| Formula | Case | Functional | Remark | Cd 3d BE shift vs. pristine crystal [eV] | Initial-state component of the cadmium 3d XPS chemical shift, referenced to the defect-free host [eV] | Screening contribution to the Cd 3d binding-energy shift with respect to the pristine crystal [eV] |
|---|---|---|---|---|---|---|
| cadmium telluride (CdTe) | tellurium vacancy neighboring sodium on the cadmium site, charge -1, atom: Cd with 1 Cd at 2.87 Å, 3 Te at 2.95 to 3.15 Å and 1 Na at 3.53 Å, 2.1 Å from the defect | r2SCAN ΔSCF | such values missed their lab check, which had only other elements | -0.38 | -0.31 | -0.07 |